Computed values

GGA-PBE predicts that NbW₆ (Fmmm) (remark: doubtful: the average over energy may be far from the value at the Fermi level itself, and can even change the other way) has a density of electronic states g(E) within roughly 0.4 eV on either side of the Fermi level of 0.464 states/eV per atom.